[r²SCAN+rVV10 with HSE06 band edges] h-BN monolayer supported on Ta(111): electron barrier = 1.403 eV, hole barrier = 4.217 eV